Calculated properties

Within binary-encounter-Bethe (BEB) theory on G0W0 levels//ωB97X-D3(BJ), gaseous InCl2(OMe) (name: dichloro(methoxo)indium) (remark: not checked against measurements) is found to have a total electron-impact ionization cross section Q_ion(100 eV) of 15.0 Å², a total electron-impact ionization cross section Q_ion(200 eV) of 12.2 Å², a total electron-impact ionization cross section Q_ion(500 eV) of 7.34 Å² and a total electron-impact ionization cross section Q_ion(1000 eV) of 4.51 Å².

Within binary-encounter-Bethe (BEB) theory on G0W0 levels//ωB97X-D3(BJ), gaseous Mo(vinyl)F5 (name: pentafluoro(vinyl)molybdenum) (remark: not checked against measurements) is found to have a total electron-impact ionization cross section Q_ion(100 eV) of 14.8 Å², a total electron-impact ionization cross section Q_ion(200 eV) of 13.2 Å², a total electron-impact ionization cross section Q_ion(500 eV) of 8.48 Å² and a total electron-impact ionization cross section Q_ion(1000 eV) of 5.35 Å².

gaseous PFCl2 (name: dichlorofluorophosphine) was studied in binary-encounter-Bethe (BEB) theory on G0W0 levels//ωB97X-D3(BJ) (remark: not checked against measurements), where its total electron-impact ionization cross section Q_ion(100 eV) equals 10.3 Å², its total electron-impact ionization cross section Q_ion(200 eV) equals 8.23 Å², its total electron-impact ionization cross section Q_ion(500 eV) equals 4.85 Å² and its total electron-impact ionization cross section Q_ion(1000 eV) equals 2.94 Å².

Within binary-encounter-Bethe (BEB) theory on G0W0 levels//ωB97X-D3(BJ), gaseous CrCl4 (name: chromium tetrachloride) (remark: not checked against measurements) is found to have a total electron-impact ionization cross section Q_ion(100 eV) of 15.9 Å², a total electron-impact ionization cross section Q_ion(200 eV) of 12.7 Å², a total electron-impact ionization cross section Q_ion(500 eV) of 7.47 Å² and a total electron-impact ionization cross section Q_ion(1000 eV) of 4.53 Å².

gaseous SiH2MeCl (name: chloro(methyl)silane) was studied in binary-encounter-Bethe (BEB) theory on G0W0 levels//ωB97X-D3(BJ) (remark: not checked against measurements), where its total electron-impact ionization cross section Q_ion(100 eV) equals 10.0 Å², its total electron-impact ionization cross section Q_ion(200 eV) equals 7.62 Å², its total electron-impact ionization cross section Q_ion(500 eV) equals 4.32 Å² and its total electron-impact ionization cross section Q_ion(1000 eV) equals 2.58 Å².

gaseous AsCl2(OiPr) (name: dichloro(isopropoxy)arsine) was studied in binary-encounter-Bethe (BEB) theory on Hartree-Fock orbitals with an ωB97M-V threshold (remark: not checked against measurements), where its total electron-impact ionization cross section Q_ion(100 eV) equals 17.7 Å², its total electron-impact ionization cross section Q_ion(200 eV) equals 14.0 Å², its total electron-impact ionization cross section Q_ion(500 eV) equals 8.20 Å² and its total electron-impact ionization cross section Q_ion(1000 eV) equals 4.96 Å².

gaseous Zr(SH)4 (name: tetrakis(sulfanyl)zirconium) was studied in binary-encounter-Bethe (BEB) theory on G0W0 levels//ωB97X-D3(BJ) (remark: not checked against measurements), where its total electron-impact ionization cross section Q_ion(100 eV) equals 20.2 Å², its total electron-impact ionization cross section Q_ion(200 eV) equals 15.1 Å², its total electron-impact ionization cross section Q_ion(500 eV) equals 8.45 Å² and its total electron-impact ionization cross section Q_ion(1000 eV) equals 5.02 Å².

Within binary-encounter-Bethe (BEB) theory on G0W0 levels//ωB97X-D3(BJ), gaseous BMe2(CH2tBu) (name: dimethyl(neopentyl)borane) (remark: not checked against measurements) is found to have a total electron-impact ionization cross section Q_ion(100 eV) of 22.6 Å², a total electron-impact ionization cross section Q_ion(200 eV) of 17.6 Å², a total electron-impact ionization cross section Q_ion(500 eV) of 10.2 Å² and a total electron-impact ionization cross section Q_ion(1000 eV) of 6.15 Å².